First-principles data

| formula | system | functional | remark | lg(k_fwd/s⁻¹) at 200 °C | lg(k_fwd/s⁻¹) at 300 °C | lg(k_fwd/s⁻¹) at 400 °C |
|---|---|---|---|---|---|---|
| decomposition of adsorbed Ir(cyclo[C(CH2)CHCHCHCH])(1,5-cyclooctadiene) to adsorbed Ir(1,5-cyclooctadiene) and adsorbed cyclo[C(CH2)CHCHCHCH] on the (111) surface of iridium | cod: 1,5-cyclooctadiene | harmonic transition-state theory on rev-vdW-DF2 | this method missed its lab check on barriers; an adsorbate's ring lies on the surface, and has nearly left its metal | 9.2 | 10.0 | 10.5 |
| reaction MoH2(cyclo[CCHCHCHCH])(Cp)* → MoH2(Cp)* + cyclo[CCHCHCHCH]* on Mo(111) | - | harmonic transition-state theory on RPBE//rev-vdW-DF2 | an adsorbate's ring lies on the surface, and has nearly left its metal | 7.7 | 8.6 | 9.3 |